Simulation summary

Task: estimate the AM05 result for an Ag atom occupying a Ta lattice site (Ag_{Ta}) in wolframite-type gallium tantalate in P2/c (1-in-8 replacement) (remark: doubtful: it includes the strain energy of another functional's geometry).
Answer: ΔE_sub 12.17 eV

Task: estimate the r²SCAN+rVV10 result for a Rh atom occupying a Ni lattice site (Rh_{Ni}) (14-fold site) in rhombohedral Ti3Ni4 in R-3 (1-in-16 replacement).
Answer: ΔE_sub -1.03 eV

Q: What does optB88-vdW give for a Si atom occupying a B lattice site (Si_{B}) in tetragonal Ga2AlBN4 in P-42m (1-in-4 replacement) (remark: doubtful: it includes the strain energy of another functional's geometry)?
A: The ΔE_sub is 0.69 eV.

Q: What does PET-OMat-S (machine-learned potential) give for Sb substituting for Te (site 1 of 3) in WMoSTe3 in Cm (1 in 12) (remark: doubtful: it includes the strain energy of another functional's geometry)?
A: The ΔE_sub is 0.91 eV.

Task: estimate the PET-MAD-S 1.6 (machine-learned potential) result for a P atom occupying a Se lattice site (P_{Se}) (site 1 of 3) in orthorhombic Cd4Hg2S3Se3 in Pmm2 (1-in-6 replacement).
Answer: ΔE_sub 2.01 eV

Task: estimate the OFR2 result for an Ag atom occupying a Cu lattice site (Ag_{Cu}) (8-fold site) in orthorhombic YCu3Ga2 in Cmmm (1-in-18 replacement) (remark: doubtful: it includes the strain energy of another functional's geometry).
Answer: ΔE_sub 0.46 eV

Task: estimate the HSE06 hybrid DFT result for a W atom occupying an Y lattice site (W_{Y}) in A-type yttrium oxide in P-3m1 (1-in-18 replacement) (remark: doubtful: it includes the strain energy of another functional's geometry).
Answer: ΔE_sub 7.20 eV

Task: estimate the DFT (PBEsol) result for Cd substituting for In in Ti2InN in P63/mmc (1 in 8).
Answer: ΔE_sub 0.20 eV

Task: estimate the HSE06 hybrid DFT result for Mg substituting for Bi in Pd6ZnBi in P4/mmm (1 in 4).
Answer: ΔE_sub -0.44 eV

Q: What does PET-MAD-S 1.6 (machine-learned potential) give for Ta substituting for Hf (6-fold site) in Hf5Si4 in P41212 (1 in 20)?
A: The ΔE_sub is 0.15 eV.

Task: estimate the PET-OMat-S (machine-learned potential) result for P substituting for Al in chalcopyrite AgAlSe2 in I-42d (1 in 8).
Answer: ΔE_sub 3.30 eV

Task: estimate the PET-OMat-S (machine-learned potential) result for a Sc atom occupying a Hf lattice site (Sc_{Hf}) in rhombohedral ordered HfGa0.5Al1.5 in R-3m (1-in-8 replacement).
Answer: ΔE_sub -0.16 eV